Calculated properties

According to LAK on r²SCAN geometries, an O atom (bonded to 2 In and 1 Zn at 1.97 to 2.14 Å) in amorphous InGaZnO₄ cooled from the melt at 3 K/ps (defect-free, quenched sample 7) (remark: such values missed their lab check; a learned potential made the glass; the sign means little, as η is near 1) has a quadrupole coupling C_Q of ¹⁷O of -3.55 MHz.